First-principles data

r²SCAN+U+rVV10 run on Rb2TlMnCl6 (P-1) finished: volume = 28 Å³/atom
r²SCAN+rVV10 run on rhombohedral Ba4Pt2Br (R-3m, rhombohedral) finished: field gradient Vzz (Br) = 0.23 ×10²¹ V/m², field gradient's asymmetry (Br) = 0.00, quadrupole coupling size (Br) = 1.69 MHz, highest NQR line (Br) = 0.845 MHz
r²SCAN run on Y2AgSi (Amm2) finished: absorption of a small sphere in water (400 to 700 nm) = 22 μm²/μm³, absorption of a small sphere in water (700 to 1350 nm) = 6.7 μm²/μm³
r²SCAN run on tetragonal Ca5Rh2Ag (I4/mcm, tetragonal) finished: shear modulus = 17.0 GPa, Young's modulus = 44.1 GPa, Poisson ratio = 0.30, density = 4.03 g/cm³, hydrostatic bulk modulus = 35.2 GPa, universal anisotropy index = 0.45
r²SCAN run on orthorhombic Mg2Ag8In (Imm2, orthorhombic) finished: colour CIELAB (L*) = 93, colour CIELAB (a*) = -2, colour CIELAB (b*) = 13, colour CIELAB (C*) = 13
r²SCAN+rVV10 run on rhombohedral Rb4InNp3S8 (R-3m, rhombohedral) finished: site moments (In) = 0.05 μB, site moments (Np) = 3.62 μB
r²SCAN run on Mg8Ir2In (Cm) finished: nearest neighbours (Mg–Ir) = 2.67 Å, nearest neighbours (Mg–Mg) = 2.72 Å, nearest neighbours (Mg–In) = 2.90 Å
r²SCAN run on Mg2RhGa3 (C2/c) finished: plasma frequency = 3.82 eV, rms Fermi velocity = 6.46 ×10⁵ m/s, resistivity times mean free path = 23.3 ×10⁻¹⁶ Ω m², lowest plasma frequency = 3.49 eV, highest plasma frequency = 4.30 eV, resistivity times mean free path along best axis = 19.3 ×10⁻¹⁶ Ω m²
r²SCAN run on Ca6Zn5Si (Cmmm) finished: mean Bader basin volume (Ca) = 15.1 Å³, mean Bader basin volume (Zn) = 32.0 Å³, mean Bader basin volume (Si) = 38.3 Å³
r²SCAN+rVV10 run on orthorhombic Y3ZnTe2 (Immm, orthorhombic) finished: states at Fermi level with spin-orbit coupling = 0.49 per eV per atom
r²SCAN run on orthorhombic LaRh2P (Cmcm, orthorhombic) finished: shear modulus = 55.7 GPa, Young's modulus = 148 GPa, Poisson ratio = 0.33, density = 8.52 g/cm³, hydrostatic bulk modulus = 142 GPa, universal anisotropy index = 0.38
r²SCAN run on orthorhombic V2Ru3Pt3 (Pmmm, orthorhombic) finished: mean Bader charge (V) = 1.32 e, mean Bader charge (Ru) = -0.13 e, mean Bader charge (Pt) = -0.75 e
r²SCAN run on tetragonal Ca2Rh3ZnAs4 (P-4m2, tetragonal) finished: formation energy = -0.7 eV/atom
r²SCAN+rVV10 run on monoclinic C14H14Cl2Zr (C2/c, monoclinic) finished: mean Bader charge (Zr) = 2.16 e, mean Bader charge (C) = -0.13 e, mean Bader charge (H) = 0.08 e, mean Bader charge (Cl) = -0.68 e
r²SCAN run on monoclinic Cu2O2F (C2/c, monoclinic) finished: density = 5.36 g/cm³
r²SCAN run on orthorhombic La4Al5Br2 (Cmmm, orthorhombic) finished: plasma frequency = 1.80 eV, rms Fermi velocity = 2.95 ×10⁵ m/s, resistivity times mean free path = 50.3 ×10⁻¹⁶ Ω m², lowest plasma frequency = 1.47 eV, highest plasma frequency = 2.17 eV, resistivity times mean free path along best axis = 34.9 ×10⁻¹⁶ Ω m²
r²SCAN run on hexagonal Sc3Pd2AuIn3 (P-62m, hexagonal) finished: interband ε2 (0.5 eV) = 13, interband ε2 (0.75 eV) = 10, interband ε2 (1 eV) = 25, interband ε2 (1.25 eV) = 42, interband ε2 (1.5 eV) = 36, interband ε2 (2 eV) = 24
r²SCAN+rVV10 run on monoclinic Co2PdSe6 (C2/m, monoclinic) finished: resistivity times mean free path along worst axis = 69.3 ×10⁻¹⁶ Ω m²
r²SCAN run on CuRhO2 (P63/mmc) finished: mean Bader charge (Cu) = 0.61 e, mean Bader charge (Rh) = 1.36 e, mean Bader charge (O) = -0.99 e
r²SCAN run on SrNiOS (P4/nmm) finished: mean Bader charge (Sr) = 1.53 e, mean Bader charge (Ni) = 1.07 e, mean Bader charge (O) = -1.27 e, mean Bader charge (S) = -1.33 e
r²SCAN run on trigonal CaBiTaO6 (P-31c, trigonal) finished: formation energy = -2.3 eV/atom
r²SCAN run on La2GaGe2 (C2/m) finished: formation energy = -0.9 eV/atom
r²SCAN run on Sr2CaNi9 (R-3m) finished: resistivity times mean free path along worst axis = 29.8 ×10⁻¹⁶ Ω m², spin polarisation of current = 9 %
r²SCAN run on monoclinic MgTi4S8 (C2/m, monoclinic) finished: mean Bader basin volume (Mg) = 5.7 Å³, mean Bader basin volume (Ti) = 8.9 Å³, mean Bader basin volume (S) = 26.1 Å³
r²SCAN+rVV10 run on tetragonal SrFeC (P4/nmm, tetragonal) finished: states at the Fermi level per eV per atom of its element (Sr 4d) = 0.17, states at the Fermi level per eV per atom of its element (Fe 3d) = 0.47, states at the Fermi level per eV per atom of its element (C 2p) = 0.079
r²SCAN+rVV10 run on monoclinic Rb2Tl3InBr6 (C2/m, monoclinic) finished: mean Bader charge (Rb) = 0.83 e, mean Bader charge (Tl) = 0.67 e, mean Bader charge (In) = 0.72 e, mean Bader charge (Br) = -0.73 e
r²SCAN+rVV10 run on rhombohedral LiTlGa2Cl8 (R-3, rhombohedral) finished: distance to the next valence band = 0.00 eV
r²SCAN run on rhombohedral SrCaZn2 (R3m, rhombohedral) finished: mean Bader basin volume (Sr) = 30.1 Å³, mean Bader basin volume (Ca) = 30.5 Å³, mean Bader basin volume (Zn) = 33.1 Å³
r²SCAN run on orthorhombic Y3MgRhIr2Sn2 (Amm2, orthorhombic) finished: elastic constant (C11) = 131 GPa, elastic constant (C12) = 109 GPa, elastic constant (C13) = 93.9 GPa, elastic constant (C22) = 144 GPa, elastic constant (C23) = 83.6 GPa, elastic constant (C33) = 157 GPa
HSE06 run on orthorhombic In2SnO5 (Cmcm, orthorhombic) finished: calculated least direct gap = 3.04 eV, calculated band gap with spin-orbit coupling = 2.92 eV, calculated least direct gap with spin-orbit coupling = 3.04 eV
r²SCAN + spin-orbit coupling run on C12H12BiCl3N2 (P-1) finished: valence spin splitting = 0.00 meV, valence spin splitting coefficient α = 0.00 eV Å, conduction spin splitting = 0.00 meV, conduction spin splitting coefficient α = 0.00 eV Å
r²SCAN run on Ca2PdPt2 (Immm) finished: permittivity at 633 nm (ε1) = -1.0, permittivity at 633 nm (ε2) = 9.6